{"compound": "tetragonal PbZrSr2O6", "space_group": "I4/m, no. 87", "method": "SCAN", "computed Eg [eV]": 2.68}